Calculated properties

| formula | space group | theory | compression modulus [GPa] |
|---|---|---|---|
| trigonal TiRh₂Ga₂ | #164 | r2SCAN | 165 |
| monoclinic Ta₆Nb₅V₃B₈C₈ | #8 | r2SCAN | 310 |